DFT results

DFT-r2SCAN run on Bi5In (space group P-62m, #189) (remark: doubtful) finished: density of states within about 0.2 eV of the Fermi energy = 0.517 states/eV per atom
DFT-PBEsol run on HfWCTi (space group R3m, #160) finished: density of states within about 0.2 eV of the Fermi energy = 1.212 states/eV per atom, mean carrier speed at the Fermi energy = 2.026 10⁵ m/s, degree of spin polarisation around E_F = -7.13 %, maximum local spin moment = 0.238 μB
DFT (LDA) run on simple cubic Ge finished: density of states within about 0.2 eV of the Fermi energy = 0.456 states/eV per atom, mean carrier speed at the Fermi energy = 14.43 10⁵ m/s, G_VRH = 27.60 GPa, Young's modulus (Voigt–Reuss–Hill average) = 74.66 GPa, c11 = 179.7 GPa, c12 = 36.61 GPa [experiment: Ge (Fd-3m): shear modulus = 54.5 GPa (isotropic aggregate from single-crystal data), Young's modulus = 132 GPa]
BLYP run on Co2Mo (space group Fd-3m, #227), uniaxial strain ∥ [001]: +1.5%, transverse dimensions constant finished: density of states within about 0.2 eV of the Fermi energy = 1.650 states/eV per atom, degree of spin polarisation around E_F = -23.09 %, maximum local spin moment = 0.632 μB